Computed values

We ran DFT (LDA) on Ge substituting for Ga (site 1 of 2) in gallium selenide (GaSe) (P6̄m2, #187) (1 in 16) and found that its ΔE_sub is 1.6 eV.
We ran PET-OMat-S (machine-learned potential) on Pt substituting for Ni (site 2 of 2) in CoNi₃Si₈ (C2/m, #12) (1 in 9) and found that its ΔE_sub is -0.1 eV.
When Ti substituting for Al in InAlO₃ (R32, #155) (1 in 8) is calculated with SevenNet-l3i5+D3(BJ) (machine-learned potential), the ΔE_sub is 0.3 eV.
We ran DFT (r2SCAN) on P substituting for N in MoW2N3 (R32) (1 in 12) and found that its ΔE_sub is 0.9 eV.
We ran MACE-MPA-0 (machine-learned potential) on Ba substituting for Sr (6-fold site) in Sr₂PH (P3m1, #156) (1 in 18) and found that its ΔE_sub is 0.0 eV.
When N substituting for C in Ti3AlC2 (P63/mmc) (1 in 16) is calculated with RPBE (remark: doubtful: it includes the strain energy of another functional's geometry), the ΔE_sub is -2.0 eV.
We ran SevenNet-l3i5+D3(BJ) (machine-learned potential) on In substituting for Zn (site 2 of 2) in ordered Mg₀.₂₅Zn₀.₇₅O (I4̄2m, #121) (1 in 12) and found that its ΔE_sub is 0.6 eV.
When Zr substituting for Ti in TiSiC₂ (P6₃mc, #186) (1 in 8) is calculated with DFT-PBEsol, the ΔE_sub is 0.4 eV.